1. gas-phase dissociative ionization e⁻ + SnMe3(OiPr) → SnMe2(OiPr)⁺ + CH3 + 2 e⁻: PBE0-D3(BJ)//ωB97X-D3(BJ) (remark: not checked against measurements) thermochemical onset at 0 K 9.21 eV
2. methylated silica glass (SiCOH) with three Si atoms for every two methyl groups (simulation cell Si27C18O45H54), reaction Si-O + HCl → Si-Cl + H-O of one molecule with one Si-O bond, before reaction, with the molecule sitting by one 1.62 Å bond taken as typical, where the attacked silicon bonds to 3 O and 1 C and the departing oxygen bridges 2 Si at 150°: r²SCAN+rVV10 (remark: the glass is a bond-switching model) Si–O distance (attacked atom to leaving atom) 1.62 Å, distance between the attacked Si and the Cl of the molecule 5.62 Å, distance of the transferred hydrogen atom from the molecule's chlorine atom 1.31 Å, internuclear distance r from the migrating H to the leaving-group O 6.14 Å
3. RP-phase Ca2HfO4, stress-free, space group Pbca, the ideal Ruddlesden-Popper cell's axes a ≤ b: DFT (PBEsol) (remark: the same calculation in PBEsol on the r2SCAN+rVV10 structure missed its lab check) high-frequency dielectric constant along a 4.06, ε∞ along b 4.06, cc component of the high-frequency dielectric tensor ε∞ 3.99
4. α-AlF3(01-12) with one extra AlF3 formula unit, reaction Al(C2H5)2* + F* + Zn(C2H5)2(g) → Al(C2H5)3* + ZnF(C2H5)(g) at the added Al atom (originally bonded to 5 F), 1.92 nm² slab cell: rev-vdW-DF2//r²SCAN+rVV10 (remark: not checked against measurements; a state may be metastable) ligand-uptake reaction energy 1.58 eV
5. Sn(NMe2)4 adsorbed on amorphous InGaZnO4 with 6.9 OH per nm², coverage 0.86 per nm², reacted: SnC8H25N4 (with H from the surface, on Ga and O): ωB97M-V//r²SCAN+rVV10 (remark: not checked against measurements; one small patch, and a learned potential made the glass; the surface is metastable, as it has a lower form; other products may be lower) adsorption energy of the reacted state relative to the gas-phase molecule (negative if exothermic) -2.52 eV
6. RuCp2 adsorbed on amorphous SiO2 with 4.1 OH per nm², coverage 0.69 per nm², intact: r²SCAN+rVV10 (remark: one small patch, and a learned potential made the glass; the surface is metastable, as it has a lower form) deformation energy of the surface 0.14 eV, adsorbate strain energy (distortion/interaction analysis) 0.04 eV, interaction term of the adsorption energy, with adsorbate and surface in their deformed geometries -1.19 eV, nonlocal correlation contribution to the adsorption energy (dispersion) -0.47 eV
7. O3 adsorbed on Ru(0001), with a full layer of H in fcc hollows, coverage 0.99 per nm², reacted: split into O2H2 (with H2 from the surface, on Ru) and O (on Ru), 1 O-O bond opened: vdW-DF2 (remark: not checked against measurements; other products may be lower) adsorption energy of the reacted state relative to the gas-phase molecule (negative if exothermic) -4.92 eV
8. Si DB with three O nearest neighbours near the interface of SiO2/4H-SiC, polar faces, 4.6 Å into the amorphous SiO2 from interface 1, the Si face, (0001), of 4H-SiC against SiO2, total charge 0, reaction: Si• + H2O → Si-OH + H: r²SCAN + transition-state theory with a kT/h prefactor (remark: one path at one site in one model; a higher saddle may be missing; more than one step, with one saddle converged; not checked against measurements) log10(k_forward [s⁻¹]), ZPE included, at 125 °C 5.5, log10(k_forward [s⁻¹]), ZPE included, at 400 °C 8.8, decadic logarithm of the ZPVE-corrected rate constant of the reverse reaction in s⁻¹ at 125 °C -4.1, decadic logarithm of the ZPVE-corrected rate constant of the reverse reaction in s⁻¹ at 400 °C 3.1
9. hexagonal aluminum nitride (AlN) (P6_3mc, #186), recoil event initiated on the aluminum sublattice, wurtzite structure, bonded to 4 N, 192-atom cell at 0 K, kicked along [0.78 0.11 -0.89 -1], 52° from pointing at a bonded neighbour, on a line that passes 1.0 Å from the Al atom 4.2 Å ahead, one trajectory after a recoil of 42.8 eV: DFT (r2SCAN) (remark: not checked against measurements) trajectory's peak potential energy above that of the defect-free crystal 32.76 eV
10. free pair of neutral titanium and cobalt atoms, ΔE = E_pair − ΣE_atom, lowest electronic state identified: scalar-relativistic r²SCAN (remark: not checked against measurements) interaction energy at a separation of 0.2 Å 10989.5 eV, interaction energy at a separation of 0.25 Å 6704.8 eV, interaction energy at a separation of 0.3 Å 4290.3 eV, interaction energy at a separation of 0.35 Å 2886.6 eV, interaction energy at a separation of 0.4 Å 2036.4 eV, interaction energy at a separation of 0.45 Å 1484.4 eV
11. gas-phase dissociation AlMe2(NiPr2) → AlMe(NiPr2) + CH3: B2GP-PLYP-D3(BJ)//ωB97X-D3(BJ) (remark: not checked against measurements) bond dissociation energy D_0 3.48 eV
12. bixbyite indium sesquioxide, magnesium-for-indium substitution next to an indium monovacancy, charge 0, spin 1, on the In site with 6 O at a mean 2.18 Å and the In site with 6 O at a mean 2.19 Å, about C1 symmetry, nucleus: In with 5 O at 2.08 to 2.18 Å, 3.62 Å from the atom with the most spin: r²SCAN on HSE06 geometries (remark: the isotropic part lacks core polarization) ¹¹⁵In isotropic hyperfine constant -9.24 MHz, b(¹¹⁵In) (A∥ = a + 2b) 0.79 MHz
13. oxygen-vacancy–hydrogen complex near the interface of an amorphous SiO2 film on amorphous InGaZnO4, a-SiO2 side of interface 1, d = 5.6 Å: DFT (r2SCAN) (remark: one site in one model; a metastable level in HSE06; the passivant doesn't stay bonded at the defect; its depth differs with its charge; the same calculation in HSE06 missed its lab check) (+2/+1) charge transition level above the a-InGaZnO4 VBM 0.14 eV
14. rock-salt magnesia, phosphorus-for-oxygen substitution, charge 0, spin 1/2, about D3d symmetry, nucleus: O with 6 Mg at 2.06 to 2.15 Å, 3.08 Å from the atom with the most spin, mean of 6 alike: hybrid DFT (HSE06) oxygen-17 hyperfine interaction tensor eigenvalue closest to zero 2.14 MHz, ¹⁷O A-tensor eigenvalue of intermediate magnitude 2.33 MHz, largest-magnitude principal value of the ¹⁷O hyperfine tensor 2.35 MHz, core-polarization contribution to the ¹⁷O isotropic hyperfine coupling constant -0.17 MHz
15. cubic diamond (carbon), substitutional boron next to the hydrogen interstitial, charge 0, C1 but nearly Cs symmetry, local vibrational mode: the 3rd highest of 3: PBEsol at r²SCAN's lattice harmonic vibrational frequency 1365 cm-1
16. the gas-phase dissociative ionization e⁻ + ZrCpH3 → ZrCpH2 + H⁺ + 2 e⁻: PBE0-D3(BJ)//ωB97X-D3(BJ) (remark: not checked against measurements) thermochemical onset at 0 K 16.61 eV